Simulation summary

Compound; Space group; Case; Method; Remark; Computed band gap E_g [eV]; measured
NaFeH3; P63/mmc; (11-20) surface, 5.0 Å film; GGA-PBEsol; -; 0.00; -
Rb₂LiCrI₆; P3̄m1; (101̄0) facet, 6.8 Å thick film; GGA-PBEsol; -; 1.26; -
KHO; P21/c; -; GGA-PBEsol; -; 3.88; -
Sr2Na4SeS3; Cm; -; HSE; -; 3.79; -
rock-salt BaO; Fm-3m; -; HSE; -; 3.30; band gap 4.2 eV (single crystal)
La₄Ag₃Cu; P4/mmm; (110) facet, 5.2 Å thick film; HSE03; -; 0.00; -
Zr₅VRu₄; P4/mmm; (110) facet, 4.6 Å thick film; HSE; "not the ground state; doubtful"; 0.00; -
HfTi5Ga6; Immm; (001) surface, 6.0 Å film; GGA-PBEsol; -; 0.00; -
Hf₂Ir; I4/mmm; (100) facet, 4.9 Å thick film; SG4; -; 0.00; -
YScInN₃; Pmmn; (010) facet, 11.8 Å thick film; LDA; -; 1.02; -
La3Pd3PtGa4; Imm2; -; HSE; -; 0.00; -
LaCoGe2; Cmcm; (001) surface, 12.6 Å film; LDA; -; 0.00; -
Sc₆Zn₂CS; C2/m; -; HSE; -; 0.00; -
CaMg₅Se₆; C2/m; (010) facet, 5.9 Å thick film; HSE; -; 0.64; -
Sc3Hf2N4; C2/m; (001) surface, 20.2 Å film; HISS; -; 0.00; -
NbRh; Pmma; -; GGA-PBEsol; -; 0.00; band gap 0 eV (B19, a metal, no gap)
NbMnFeAl; F4̄3m; (110) facet, 4.2 Å thick film; LDA; -; 0.00; -
In₄Ga₂Te₃Se₃; Cm; two-dimensional (2D) nanosheet, 2L; HISS; -; 1.79; -
CoTeBr; C2/m; sheet, 1 layer; LDA; -; 0.61; -
Sc6CN2; C2/m; (100) surface, 13.7 Å film; HSEsol; -; 0.00; -
MgGaAlSe₂TeS; P1; -; HSE; -; 2.90; -
Pt₈Sb; C2/m; -; AM05; -; 0.00; -
Np; Pnma; (001) surface, 3.5 Å film; HSE; -; 0.00; bulk Np (Pnma): band gap 0 eV (a metal, no gap)
Ru2Co2NiSi10; -; (110) film, about 9 Å thick (on the ordered crystal's own axes), with V for the outermost Co; HSE12; -; 0.00; -
ordered LaAl₀.₇₅In₀.₂₅Se₂; Cm; -; TM; -; 0.26; -
IrGe₄; Ccce; -; HSEsol; -; 0.00; -
MoCrC; P3m1; -; HSE; -; 0.00; -
TiV₂; -; slab cut parallel to the (101̄0) plane, about 13 Å thick, with niobium in place of the outermost vanadium; HSEsol; -; 0.00; -
NbSe₅; Cmcm; two-dimensional (2D) nanosheet, 1 ML; HSE06+D3(BJ); -; 0.00; -
Hg2CuTi-type CrFe₂Ga; -; -; PBEsol+DMFT; -; 0.00; -
ordered SrSe₀.₈Te₀.₂; I4/m; (100) facet, 5.0 Å thick film; GW (G0W0@r2SCAN); -; 4.58; -
V₃Mo₃Si₂; R32; -; HSE12s; -; 0.00; -